Formula	Symmetry	Functional	Net moment [μB per atom]	observed
Mn3AlC	Pm-3m	PW91	0.8	saturation moment per atom 0.75 μB (cubic perovskite)